Calculated properties

[r²SCAN+D4] AuCu4(110) slab (#139), 7.7 Å slab (remark: doubtful: it includes the strain energy of another functional's geometry): surface energy σ = 1.73 J/m^2 [expt.: Cu0.8Au0.2 (alloy): mean surface energy = 1.16 J/m² (1123 K)]
[PBEsol] Cd3Hg2Se2Te3 (Cm), (010) surface, 4.5 Å film: surface energy σ = 0.19 J/m^2